Simulation summary

Q: What does r2SCAN+rVV10 give for a surface Ta atom (bonded to H and 10 Ta; level with the adsorbate-free surface's top heavy atom; one of 2 alike) beside the adsorbed product of the step NH2* → NH* + H* (earlier: NH2 is adsorbed alone) on bare Ta(110) (coverage 0.81 per nm²) (remark: the product may have lower forms)?
A: The Ta–H bond length is 2.02 Å, the shortest Ta–Ta bond length is 2.77 Å and the maximum bond distance r_max(Ta–Ta) is 3.34 Å.